Na3Ba3Sb2Bi in No. 189, under 3 GPa by PBEsol → volume 31.7 Å^3/atom
K2HgSiSe4 in No. 121 by r2SCAN → volume 27.7 Å^3/atom